{"formula": "orthorhombic Co2 Si2 V1 W1", "sg": "Pmc2_1, orthorhombic", "xc": "PET-OMat-S (machine-learned potential)", "compression modulus [GPa]": 232}
{"formula": "SrCu2N2", "sg": "P2/m", "xc": "r²SCAN", "compression modulus [GPa]": 84}
{"formula": "trigonal Ba2 O9 Sn3 Sr1", "sg": "P-3m1, trigonal", "xc": "MACE-MPA-0 (machine-learned potential)", "compression modulus [GPa]": 135}
{"formula": "Fe2Ni3", "sg": "Immm", "xc": "EAM (force field)", "compression modulus [GPa]": 147}
{"formula": "orthorhombic Nb1 Se8 W3", "sg": "Pmm2, orthorhombic", "xc": "GFN1-xTB (tight binding)", "compression modulus [GPa]": 54}
{"formula": "cubic ordered Ta0.75Nb0.25", "sg": "Fm-3m, cubic", "xc": "GGA-PBE", "compression modulus [GPa]": 192}
{"formula": "tetragonal Ag7 Au5 In2 Sn2", "sg": "I-42m, tetragonal", "xc": "PET-MAD-S 1.6 (machine-learned potential)", "compression modulus [GPa]": 84}
{"formula": "Al4P2S3", "sg": "P-6m2", "xc": "GGA-PBE", "compression modulus [GPa]": 80}
{"formula": "cubic Al4 Rh1 Ru3", "sg": "Im-3m, cubic", "xc": "GGA-PBEsol", "compression modulus [GPa]": 218}
{"formula": "B3 ZnO", "xc": "AM05", "compression modulus [GPa]": 141, "experiment": "ZnO (4-coordinated): bulk modulus = 142.6 GPa"}
{"formula": "ScGaAl2O6", "sg": "R3", "xc": "SevenNet-0 (machine-learned potential)", "compression modulus [GPa]": 167}
{"formula": "trigonal Al3 Ni1 Pt1", "sg": "P3m1, trigonal", "xc": "GGA-PBEsol", "compression modulus [GPa]": 151}
{"formula": "trigonal As6 Ga5 In1", "sg": "P31m, trigonal", "xc": "SevenNet-l3i5 (machine-learned potential)", "compression modulus [GPa]": 54}
{"formula": "cubic Ba2 O6 Pb1 Zr1", "sg": "Fm-3m, cubic", "xc": "GGA-PBE", "compression modulus [GPa]": 129}
{"formula": "Na9SbP2", "sg": "Immm", "xc": "revPBE+D3", "compression modulus [GPa]": 20}
{"formula": "trigonal Al3 Cu1 Ni1", "sg": "P3m1, trigonal", "xc": "EAM (force field)", "compression modulus [GPa]": 88}
{"formula": "orthorhombic ordered NiGe0.5Si0.5", "sg": "Pmn2_1, orthorhombic", "xc": "SevenNet-0 (machine-learned potential)", "compression modulus [GPa]": 149}
{"formula": "hexagonal Al5 B1 N6", "sg": "P-62m, hexagonal", "xc": "rev-vdW-DF2", "compression modulus [GPa]": 103}
{"formula": "Si3Sn2C", "sg": "P321", "xc": "SevenNet-l3i5 (machine-learned potential)", "compression modulus [GPa]": 64}
{"formula": "orthorhombic Ge1 La1 Pt2 Si1", "sg": "Pmm2, orthorhombic", "xc": "GGA-PBEsol", "compression modulus [GPa]": 150}
{"formula": "Si3SnC2", "sg": "P321", "xc": "LDA", "compression modulus [GPa]": 144}
{"formula": "cubic Ag1 Au1 In1", "sg": "F-43m, cubic", "xc": "PET-OMat-S (machine-learned potential)", "compression modulus [GPa]": 62}
{"formula": "Hf3ZrN4", "sg": "Pm-3m", "xc": "SevenNet-0 (machine-learned potential)", "compression modulus [GPa]": 275}
{"formula": "orthorhombic Br1 In2 P1", "sg": "Pmn2_1, orthorhombic", "xc": "PET-OMat-S+D3(BJ) (machine-learned potential)", "compression modulus [GPa]": 18}
{"formula": "orthorhombic As2 Bi1 Mg6 Sb1", "sg": "Fmm2, orthorhombic", "xc": "SevenNet-0 (machine-learned potential)", "compression modulus [GPa]": 39}
{"formula": "cubic In1 Nb6 Pb1", "sg": "Pm-3, cubic", "xc": "PET-MAD-S 1.6 (machine-learned potential)", "compression modulus [GPa]": 140}
{"formula": "rhombohedral Al1 O6 Sc1 Y2", "sg": "R3, rhombohedral", "xc": "GGA-PBEsol", "compression modulus [GPa]": 154}
{"formula": "monoclinic ordered YSc1.5Al0.5N3", "sg": "C2/m, monoclinic", "xc": "PET-OMat-S (machine-learned potential)", "compression modulus [GPa]": 182}
{"formula": "monoclinic ordered In0.75Al0.125Ga0.125N", "sg": "Pm, monoclinic", "xc": "PET-MAD-S 1.6 (machine-learned potential)", "compression modulus [GPa]": 148}
{"formula": "W3Si2Ge4", "sg": "Fmm2", "xc": "SevenNet-l3i5 (machine-learned potential)", "compression modulus [GPa]": 196}
{"formula": "monoclinic ordered Mg0.2Cd0.4Hg0.4S0.4Te0.6", "sg": "Cm, monoclinic", "xc": "SevenNet-0 (machine-learned potential)", "compression modulus [GPa]": 36}
{"formula": "tetragonal Mn1 Ni1 Zn2", "sg": "P4/mmm, tetragonal", "xc": "PET-OMat-S (machine-learned potential)", "compression modulus [GPa]": 117}